Simulation summary

r2SCAN run on CaGa (space group Cmcm, No. 63) finished: logarithmic moment ω_log of the Eliashberg spectral function at the r2SCAN level = 8.6 meV, clean-limit London penetration depth (r2SCAN) = 59 nm, coherence length ξ of the defect-free superconductor calculated with the r2SCAN functional = 559 nm, superconducting gap variation over the Fermi surface (r2SCAN) = 135 %, electron–phonon coupling constant times mean square phonon energy in r2SCAN = 94 meV²
r2SCAN run on Rb2TaNbO6 (space group Ima2, No. 46), temperature: 300 finished: max. principal κ_L (300 K, BTE, r2SCAN) = 2.09 W/(m K), lattice contribution to the thermal conductivity at 300 K (directional average, single isotope per element, r2SCAN + BTE) = 1.99 W/(m K), four-phonon (4ph) share of scattering among the phonons responsible for heat transport at 300 K from the Peierls–Boltzmann equation in r2SCAN = 18 %, r2SCAN BTE mean free path Λ_50 at 50% thermal conductivity accumulation at 300 K = 3.6 nm
PBEsol run on NaAuF4 (space group P4/mbm) finished: calculated direct gap E_g^dir = 2.12 eV
r2SCAN run on Al4P2S3 (space group Cc, No. 9) finished: smallest principal value of the conduction-band effective mass tensor = 0.25 m0, electron effective mass in the heaviest direction = 0.67 m0, DOS effective mass of electrons m_de = 0.44 m0, CB to CB+1 separation ΔE at the CBM k-point = 1.04 eV, minimum CB to CB+1 separation ΔE_min around the CBM = 0.96 eV, splitting between the spin-up and spin-down conduction band minima = 0.00 eV
r2SCAN+D4 run on Mo2BTeSe4 (space group P3m1) finished: mass per unit volume = 6.47 g/cc, energy relative to competing phases = 62 meV atom⁻¹
r2SCAN+rVV10 run on defect chalcopyrite CdAl2Te4 finished: mass per unit volume = 4.98 g/cc, energy relative to competing phases = -25 meV atom⁻¹, E_coh = 3.24 eV atom⁻¹ [measured: density 5.1 g/cm³ (defect chalcopyrite, structure assignment uncertain)]
r2SCAN+rVV10 run on BaSnP2Se6 (space group P21) finished: formation energy from the elements = -0.75 eV atom⁻¹
an optimally tuned hybrid (PBE-based) run on AcGaO3 (space group R-3c, No. 167) finished: tuned fraction of short-range exact exchange = 25.1 %, mean-square spread of the Wannier orbital chosen for optimal tuning = 1.41 Å²
HSE06 run on CdZnTe2 (space group I-42d, No. 122) finished: calculated E_g = 1.88 eV
r2SCANh run on LiAlSi2S6 (space group C222, No. 21) finished: calculated direct gap E_g^dir = 4.26 eV, mass per unit volume = 2.25 g/cc
r2SCAN run on CaNiSiN (space group P4/nmm, No. 129) finished: mass per unit volume = 4.20 g/cc, energy relative to competing phases = 2 meV atom⁻¹, E_coh = 5.06 eV atom⁻¹, N(E_F) = 0.23 per eV per atom
r2SCAN+rVV10 run on 3R-CaSi2 (space group R-3m, No. 166) finished: lowest plasma energy ħω_p over all polarisations = 1.89 eV, flat-surface absorptance averaged over the solar spectrum = 62 %, −Re(ε)/Im(ε) at a wavelength of 633 nm = 0.00, reflectance R at λ = 633 nm = 40 %
PBE run on ZnSnTeO6 (space group P312, No. 149) finished: formation energy from the elements = -1.19 eV atom⁻¹
r2SCAN+rVV10 run on K2(N3)Cl (space group R-3m, No. 166) finished: highest Γ-point phonon frequency without LO–TO splitting = 2168 1/cm, frequency of the most intense Raman mode in the 120–400 cm⁻¹ range = 149 1/cm, absolute Raman efficiency of the dominant line in the 120–400 cm⁻¹ window = 149.9 10⁻⁹ per cm and steradian, Raman efficiency summed over all non-longitudinal modes between 120 and 400 cm⁻¹ = 150.8 10⁻⁹ per cm and steradian, Raman area ratio A_peak/A_total (strongest peak within 120–400 cm⁻¹ over full spectrum) = 19 %
r2SCAN+rVV10 run on Cs3AuTe2 (space group R-3c, No. 167) finished: shear modulus = 2.4 GPa, Young's modulus = 6.7 GPa
PBE run on BaSrTl6 (space group P4/mmm, No. 123) finished: atomic volume = 32.8 Å³/atom
r2SCAN run on GePoO4 (space group I4_1/a, No. 88) finished: atomic volume = 11.8 Å³/atom
r2SCAN run on Na2CN2 (space group C2/m, No. 12) finished: formation energy from the elements = -0.58 eV atom⁻¹
r2SCAN run on Ca3Pd7B2 (space group R-3m, No. 166) finished: formation energy from the elements = -0.66 eV atom⁻¹
r2SCAN run on h-ZrRuP (space group P-62m) finished: hyperbolic window width ΔE = 0.00 eV, C* value in CIELAB colour space = 2, CIELAB lightness = 78, a* (+ red, − green) = -1, color coordinate b* = 2, lowest plasma energy ħω_p over all polarisations = 2.01 eV
r2SCAN run on Nb2GeAs (space group P-6m2, No. 187) finished: formation energy from the elements = -0.46 eV atom⁻¹
LDA run on Rb2KSiS3Cl (space group Cm, No. 8) finished: calculated E_g = 2.86 eV
BEEF-vdW run on AcNiGe2Si (space group I4mm), compare: mixture finished: formation energy calculated with the BEEF-vdW functional = -0.549 eV atom⁻¹, BEEF-vdW ensemble standard deviation of the formation energy = 0.135 eV atom⁻¹, spread of ΔE = E − E(competing-phase mixture) = 32 meV atom⁻¹, share of ensemble functionals that energetically favor it over the mixture of competing phases = 52 %
r2SCAN run on ThPa3Co4Sn4 (space group P-43m) finished: mass per unit volume = 10.43 g/cc, energy relative to competing phases = 12 meV atom⁻¹, E_coh = 5.14 eV atom⁻¹, N(E_F) = 0.74 per eV per atom